DFT results

1. scandium indium sulfide (ScInS2) in No. 166: r2SCAN with HSE06 band edges n-type doping limit (E_CBM − EF) 0.75 eV
2. orthorhombic perovskite lanthanum yttrium oxide: r2SCAN with HSE06 band edges n-type doping limit (E_CBM − EF) 0.98 eV